elementary step MoOBr2* + * → MoBr2* + O* on Mo(321) by RPBE//rev-vdW-DF2 (remark: a pose with a barely broken bond is lower; further bonds break past the saddle) -> activation barrier from the adsorbed reactant 0.14 eV
N_O defect in amorphous InGaZnO4 with a low mass density of 5.24 g cm⁻³, at an O site originally bonded to Ga at 1.81 Å, Ga at 1.86 Å, Zn at 2.00 Å, Fermi level at the conduction band minimum, against ½N2 and ½O2 by HSE06 (relaxed in HSE06) (remark: a learned potential made the glass; not checked against measurements, and a related check on crystals missed; one site in one model; includes a lasting rearrangement of the glass) -> formation energy (charge +1) 6.14 eV
bare Cu(111) surface, reaction HfCp(NMe2)3 → C11H22HfN3* + H* (by C-H scission; HfCp(NMe2)3 = (cyclopentadienyl)tris(dimethylamido)hafnium) at a full inhibitor layer of acetylacetone (enol) (bound by Hacac → C5H7O2* + ½ H2; 2.7 per nm²), 1.48 nm² cell, gas at 10 Pa by transition-state theory on optB88-vdW//r2SCAN+rVV10 (remark: not checked against measurements; a product has no bond to the surface, and might desorb; assumes that the H is carried off; the inhibitors move aside, over an unknown barrier; with estimated vibrations) -> log10 of the net rate per site in s⁻¹, ignoring competing reactions (150 °C) -6.8, log10 of the net rate per site in s⁻¹, ignoring competing reactions (250 °C) -6.0, log10 of the net rate per site in s⁻¹, ignoring competing reactions (350 °C) -5.4
one Ti atom on free-standing monolayer graphene with a single-hexagon pore of six missing atoms by HSE06+rVV10 on r2SCAN+rVV10 geometries (remark: the same calculation in r2SCAN+rVV10 missed its lab check) -> binding energy (at its deepest site, against the free atom, positive if bound) 8.17 eV, energy relative to an adatom on the pristine sheet (at its deepest site) -6.83 eV
amorphous oxide with a metal composition of In:Ga:Zn = 2:1:1, In atom (bonded to 6 O; 3.84 Å from the defect) at an O vacancy (charge 0; the missing O was bonded to 2 In and 2 Zn; nearest metals Zn at 1.6 Å, In at 1.9 Å, In at 2.2 Å, Zn at 2.4 Å and In at 3.5 Å) by HSE06 on r2SCAN geometries (remark: such values missed their lab check, which had only other elements; a learned potential made the glass) -> quadrupole coupling C_Q of ¹¹⁵In -109 MHz
4H-silicon carbide, Li_Si defect, on the 2a site with 4 C neighbours at a mean 1.88 Å, in the growth that favours it most, with chemical potentials relative to the elements of -0.17 eV for Li and -0.58 eV for Si by r2SCAN with HSE06 band edges (remark: an unsure finite-size correction; not checked against measurements) -> formation energy with Fermi level at valence band top (charge -3) 10.30 eV
CH2C(O)CHC(CH2)O on (010)-oriented NiSi with a mixed Ni/Si terminating layer (crystal axes chosen so that b < a < c) by optB88-vdW//rev-vdW-DF2 (remark: the same calculation in rev-vdW-DF2 missed its lab check) -> formation energy (against CH4(g), H2O(g) and H2(g)) 3.34 eV
rhombohedral molybdenum disulphide, Zn_Mo defect, with the pure elements as reservoirs by r2SCAN+rVV10 with HSE06 band edges (remark: not checked against measurements) -> formation energy with Fermi level in mid gap 4.95 eV, most stable charge with Fermi level in mid gap -1 e
free-standing (101)-oriented anatase TiO2 film (I41/amd, 4 cation layers thick), bare by HSE06 on r2SCAN+rVV10 geometries (remark: not checked against measurements; these methods wrongly put other TiO2 phases below rutile) -> energy relative to the bulk rutile (P42/mnm) phase 85.6 meV per cation, energy of the crystal that it was cut from relative to the bulk rutile (P42/mnm) phase -91.7 meV per cation
gaseous HfF3(NH2), name: amidotrifluorohafnium by B2GP-PLYP-D3(BJ)//ωB97X-D3(BJ) (remark: not checked against measurements) -> vertical ionization energy 10.58 eV, adiabatic ionization energy 9.94 eV, adiabatic electron affinity 0.08 eV, anion vertical detachment energy 1.65 eV
amorphous oxide with a metal composition of In:Ga:Zn = 2:2:1, Ga atom (bonded to 4 O at 1.78 to 1.88 Å), defect-free, quenched sample 5 by HSE06 on r2SCAN geometries (remark: such values missed their lab check; a learned potential made the glass) -> quadrupole coupling C_Q of ⁷¹Ga 26.1 MHz
free pair of neutral calcium and rubidium atoms, lowest electronic state found, relative to the separate atoms by scalar-relativistic r2SCAN (remark: not checked against measurements) -> interaction energy (2 Å apart) 5.867 eV, interaction energy (2.2 Å apart) 3.481 eV, interaction energy (2.4 Å apart) 2.195 eV, interaction energy (2.6 Å apart) 1.443 eV, interaction energy (2.8 Å apart) 0.958 eV, interaction energy (3 Å apart) 0.629 eV
gaseous TaI, name: tantalum monoiodide by ωB97M-V//ωB97X-D3(BJ) (remark: not checked against measurements; a ground state's spin is unsure) -> vertical ionization energy 7.01 eV, adiabatic ionization energy 6.95 eV
bare α-Al2O3(0001), etch step PF3(g) → F (on 1 Al) + PF2 (on 1 Al and 1 O) (PF3 breaking its P-F bond), 1.37 nm² cell by HSE06-D3(BJ)//r2SCAN+rVV10 -> computed gap of the thin slab with its surface states (before the step) 6.16 eV, highest occupied level of the slab (before the step, relative to vacuum) -7.43 eV, lowest unoccupied level of the slab (before the step, relative to vacuum) -1.28 eV, computed gap of the thin slab with its surface states (at the transition state) 5.11 eV, computed gap of the thin slab with its surface states (with the products adsorbed) 6.18 eV
beta-silicon nitride, (v_N + Ge_Si) complex, charge 0, spin 1/2, on the N site with 3 Si at a mean 1.73 Å, about Cs symmetry, nucleus: N with 3 Si at 1.73 to 1.75 Å, 3.69 Å from the atom with the most spin, mean of 2 alike by HSE06 hybrid DFT -> principal ¹⁴N hyperfine value (smallest in size) 7.33 MHz, principal ¹⁴N hyperfine value (middle in size) 7.45 MHz, principal ¹⁴N hyperfine value (largest in size) 10.1 MHz, core-polarization part of the isotropic ¹⁴N hyperfine coupling -0.57 MHz
[MoOF2(OH)(H2O)2] (solvent: water), distorted octahedral, doublet by B3LYP-D4/C-PCM with no outer waters (remark: a structure keeps a stray imaginary mode) -> highest harmonic wavenumber 3835 cm-1
monoclinic-phase (001) HfO2 on top of a-SiO2, O atom (bonded to 1 Si at 1.61 Å and 2 Hf at 2.20 to 2.34 Å; 4.7 Å from the defect's centre; 0.2 Å into the monoclinic HfO2 from the interface) at an O vacancy with 2 La in place of 2 Hf beside it (charge -2; 1.0 Å into the monoclinic HfO2 from the interface) in a stack by PBEsol ΔSCF on HSE06 geometries (remark: atoms' shifts narrowly missed their lab check; one small model of the interface; includes a wider rearrangement of the stack) -> core-level O 1s binding-energy shift (relative to the same atom without the defect) -0.38 eV, initial-state part of the O 1s shift (relative to the same atom without the defect) -0.39 eV, final-state (screening) part of the O 1s shift (relative to the same atom without the defect) 0.01 eV
N-covered Ir(111) at a coverage of 7.9 N atoms/nm², starting from the clean surface, removal of one surface atom as Ir(g), 0.76 nm² cell by RPBE//r2SCAN+rVV10 (remark: not checked against measurements; an upper bound) -> removal energy (at the easiest site found, with any ligands taken from the surface) 7.18 eV
gaseous P(OEt), name: ethoxophosphorus by binary-encounter-Bethe (BEB) theory on Hartree-Fock orbitals with an ωB97M-V threshold (remark: not checked against measurements) -> total electron-impact ionization cross section at 8 eV 0.000259 Å², total electron-impact ionization cross section at 10 eV 0.308 Å², total electron-impact ionization cross section at 12 eV 0.740 Å², total electron-impact ionization cross section at 15 eV 1.59 Å², total electron-impact ionization cross section at 20 eV 3.63 Å², total electron-impact ionization cross section at 30 eV 6.79 Å²
the gas-phase dissociation Mo(EtCp)2H⁺ → Mo(EtCp)2⁺ + H by ωB97M-V//ωB97X-D3(BJ) (remark: not checked against measurements; a ground state's spin is unsure) -> dissociation energy at 0 K 2.48 eV
CH2C(O)CHC(CH2)O* → CH2C(O)CHC(CH)O* + H* on Rh(111) precovered with 6.0 CO/nm², 1.01 nm² cell by r2SCAN+rVV10//rev-vdW-DF2 (remark: not checked against measurements; the slab's lower magnetic state isn't used) -> reaction energy (each species adsorbed separately) 0.72 eV
surface reaction CH3C(O)CHC(CH2)O(ads) + O(ads) → CH2C(O)CHC(CH2)O(ads) + OH(ads) on Ru(0001) by rev-vdW-DF2 (remark: this method missed its lab check; the barrier may be too low, as DFT didn't follow the whole path) -> activation barrier from the separately adsorbed reactants 1.19 eV
amorphous oxide with a metal composition of In:Ga:Zn = 3:1:1, O atom (bonded to 3 In and 1 Ga; 3.73 Å from the defect) at an O vacancy holding one H (charge +1; as H on metal; the missing O was bonded to 3 In and 1 Ga; nearest metals Ga at 2.0 Å, In at 2.3 Å, In at 2.4 Å, In at 2.5 Å and In at 2.9 Å) by r2SCAN meta-GGA (remark: not checked against measurements; a learned potential made the glass; without the cell's charged background, about 0.2 eV higher per unit of positive charge; with the core hole its sign may differ) -> initial-state O 1s binding-energy shift (relative to its element's mean in the defect-free film) 0.62 eV, initial-state O 1s binding-energy shift (relative to the same atom without the defect) 0.20 eV
TS1 for Ge-O cleavage of Ge(OH)3-OGe(OH)3 (GeO2 cluster model) by aqueous Cl⁻, 3 further explicit waters, etchant at 1 mol/L, associative path; at this point: Ge-Cl forms by ωB97M-V/SMD//B3LYP-D4 -> Ge-O Wiberg bond order (bond to the leaving group) 0.71, intrinsic atomic orbital charge on the central Ge 1.71 e, intrinsic atomic orbital charge on the leaving O -0.95 e, Ge-Cl Wiberg bond order (forming bond) 0.22
gas-phase reaction SiF3Cl → SiF3 + Cl by ωB97M-V//PBE0-D3(BJ) -> bond dissociation enthalpy at 298 K 497.4 kJ/mol, Gibbs energy of reaction at 298 K and 1 bar 455 kJ/mol, Gibbs energy of reaction at 500 K and 1 bar 427 kJ/mol, Gibbs energy of reaction at 700 K and 1 bar 398 kJ/mol
bare W(110) surface, reaction Hf(NMe2)4 → Hf(NMe2)3* + NMe2* (Hf(NMe2)4 = tetrakis(dimethylamido)hafnium) at a full inhibitor layer of 3-hexyne (bound by hexyne → C6H9* + ½ H2; 3.4 per nm²), 1.48 nm² cell by r2SCAN+rVV10 (remark: not checked against measurements; from a constrained structure, not a true saddle) -> transition-state energy (relative to the separated reactants) 2.85 eV, activation barrier (from the adsorbed state) 3.59 eV, shift of the transition-state energy by the inhibitor (inhibited less uninhibited surface, each at its best site) 6.44 eV
Mg and Zr co-doped wurtzite Al0.75Sc0.25N (8.33% and 8.33% of cation sites, respectively), stress-free, one quasi-random Al28Sc12Zr4Mg4N48 cell by DFT-LDA (remark: the same calculation in r2SCAN+rVV10 missed its lab check) -> electromechanical coupling kt² 32.2 %
Si0.5Ge0.5(100)(2×1) at 1 ML Cl coverage (one Cl on each dimer atom), B2H6 adsorbed, 1.22 nm² cell by transition-state theory on optB88-vdW//r2SCAN+rVV10 (remark: not checked against measurements; one random arrangement of the alloy) -> log10 of the rate constant of molecular desorption in s⁻¹ (150 °C) 12.3, log10 of the rate constant of molecular desorption in s⁻¹ (250 °C) 12.7, log10 of the rate constant of molecular desorption in s⁻¹ (350 °C) 12.9, log10 of the rate constant of molecular desorption in s⁻¹ (450 °C) 13.0
gas-phase reaction InH2(SH) → InH + H2S by r2SCAN-D4//PBE0-D3(BJ) (remark: not checked against measurements) -> reaction enthalpy at 298 K 109.3 kJ/mol
zinc-blende GaAs (F-43m), K on Ga's site, charge -2, K relaxed off the site, no free-carrier scattering by PBEsol (partly with r2SCAN force constants) + T-matrix and Boltzmann transport (remark: the same calculation in r2SCAN missed its lab check on dopants that give free carriers; the defect's scattering is probably a little low; from a small supercell, whose images affect the defect strongly; rough, as an atom is too loosely held to be harmonic) -> lattice thermal conductivity at 300 K (1e17 defects/cm³) 35.7 W/(m K), lattice thermal conductivity at 300 K (1e18 defects/cm³) 34.0 W/(m K), lattice thermal conductivity at 300 K (1e19 defects/cm³) 26.0 W/(m K), lattice thermal conductivity at 300 K (1e20 defects/cm³) 12.7 W/(m K), lattice thermal conductivity at 300 K (1e21 defects/cm³) 4.43 W/(m K)
the gas-phase dissociation CrCl3⁻ → CrCl2 + Cl⁻ by ωB97M-V//ωB97X-D3(BJ) (remark: not checked against measurements) -> dissociation energy at 0 K 3.09 eV
the gas-phase dissociative electron attachment e⁻ + SiFBr2I → SiFBrI⁻ + Br by PBE0-D3(BJ)//ωB97X-D3(BJ) (remark: not checked against measurements) -> thermochemical threshold energy at 0 K 0.85 eV